Simulation summary

F2 adsorbed on bare Ni(111), coverage 1.20 per nm², reacted: split into 2 × F (on Ni), 1 F-F bond opened by RPBE -> shortest bond from adsorbate F to surface Ni 2.02 Å